Computed values

At the GFN1-xTB (tight binding) level, trigonal ZrV₅CN₅ (P3m1, No. 156) ((0001) biaxial strain, ε = +2%) (remark: doubtful: it relaxed to a cell whose proportions differ from the given one's by over 8%) shows an E_strain of -121.1 meV/atom and a ⟨σ∥⟩ (tension positive) of -6.835 GPa.
At the GFN1-xTB (tight binding) level, hexagonal ordered Sn₀.₅Ge₀.₅ (P6₃mc, No. 186) (+2.4% axial strain along [0001] at fixed cross-section) shows an E_strain of 5.818 meV/atom and a uniaxial stress (+ tensile, − compressive) of 2.588 GPa.
At the PBE level, trigonal Ga₃PAs₂ (P3m1, No. 156) ((0001) biaxial strain, ε = +0.5%) shows an E_strain of 0.549 meV/atom and a ⟨σ∥⟩ (tension positive) of 0.765 GPa.
According to PET-OMAD-S (machine-learned potential), a two-dimensional crystal of HfSn₃Se₈ (under an in-plane biaxial strain of -1%) has an E_strain of 1.956 meV/atom and a mean in-plane 2D stress (positive = tensile) of -0.773 N/m.